Simulation summary

Task: estimate the DFT-HSE06 result for CaMnSe2 (space group P3m1).
Answer: computed least direct gap 2.84 eV and computed band gap with spin-orbit coupling 2.77 eV

Q: What does DFT-r2SCAN give for the SrBi6V4O20(1-22) surface (space group P-1)?
A: The surface energy is 0.56 J/m2.

Q: What does DFT-r2SCAN give for Hf4ON (space group P2_1/c)?
A: The bulk modulus is 187 GPa.

Q: What does DFT-r2SCAN give for the BaIn4Te7(100) surface (space group Pmn2_1)?
A: The surface energy is 0.31 J/m2.